Computed values

α-quartz silicon dioxide, H_{i}-Hf_{Si}, charge +1, C1 symmetry | r2SCAN (remark: further local modes may be missing) | H–O bond length at the defect 0.994 Å | H···A distance (A = nearest acceptor faced by the defect H, here O) 1.92 Å | total spin magnetic moment 0 μB
75 cation% Zr-substituted m-phase HfO2 (P21/c) with sequential dopant filling of contiguous cation layers stacked along the a direction of the polar phase, stress-free, Zr24Hf8O64 cell | LDA (remark: not checked against measurements) | energy relative to the polar orthorhombic Pca2_1 phase -41.8 meV per formula unit
[MoF6(H2O)](aq), capped trigonal prismatic, singlet | ωB97M-V/SMD//B3LYP-D4 with no outer waters | Mo IAO atomic charge 2.36 e | average IAO charge per F ligand -0.43 e | total IAO partial charge of the H₂O ligand 0.23 e | most positive IAO partial charge among the hydrogen atoms 0.449 e
gas-phase dissociative electron attachment e⁻ + SnH3Ph → SnH2Ph + H⁻ | ωB97M-V//ωB97X-D3(BJ) (remark: not checked against measurements) | thermochemical threshold at 0 K 2.42 eV